Calculated properties

* Mn at the coincidence interface of Cu(111) with N-terminated WC-type TaN(0001), substituting for Cu 2.9 Å from the interface plane, one solute atom per 0.66 nm², matched at 4:3 surface cells, rotated by 30°, TaN strained by -0.6% and -0.6%: r2SCAN (remark: not checked against measurements; an idealized interface, with no sites tried inside the TaN) E$_{seg}$ relative to a substitutional site in bulk Cu (negative if bound) 0.00 eV
* alpha-quartz SiO2 in P3221, Ge on Si's site next to P on Si's site, charge 0, spin 1/2, about C1 symmetry, nucleus: O with 1 Si at 1.60 Å and 1 Ge at 1.78 Å, 1.78 Å from the atom with the most spin, the lower in isotropic coupling's size of 2 such: DD-PBE0 on HSE06 geometries (remark: this charge is never the stable one) ¹⁷O isotropic hyperfine coupling constant -65.0 MHz, A$_{dip}$(¹⁷O) (A∥ = A$_{iso}$ + 2A_dip) -7.32 MHz, quadrupolar coupling constant χ of oxygen-17 -6.20 MHz, spin-up minus spin-down electron count in the atom's Voronoi cell 0.044 electrons
* Ir$_3$Y$_2$Si$_5$ in Ibam, r²SCAN geometry, c < a < b setting: LAK ballistic conductance per unit area across the (001) plane 0.293 ×10¹⁵ S/m², ballistic conductance per unit area across the (100) plane 0.221 ×10¹⁵ S/m², ballistic conductance per unit area across the (010) plane 0.239 ×10¹⁵ S/m², ballistic conductance per unit area across the (110) plane 0.240 ×10¹⁵ S/m², ballistic conductance per unit area across the (101) plane 0.280 ×10¹⁵ S/m², ballistic conductance per unit area across the (011) plane 0.284 ×10¹⁵ S/m²
* reduced-density amorphous InGaZnO$_4$ (ρ = 5.24 g cm⁻³), O atom (bonded to 1 Ga and 3 Zn; 2.94 Å from the defect) at an O vacancy holding one H (charge +1; as H on metal; the missing O was bonded to 1 In, 1 Ga and 1 Zn; nearest metals Zn at 1.8 Å, In at 2.0 Å, Ga at 2.8 Å, Zn at 3.0 Å and Zn at 3.3 Å): LAK on r2SCAN geometries (remark: such values missed their lab check; a learned potential made the glass; the structure isn't a minimum in HSE06) ¹⁷O quadrupolar coupling constant C_Q 2.89 MHz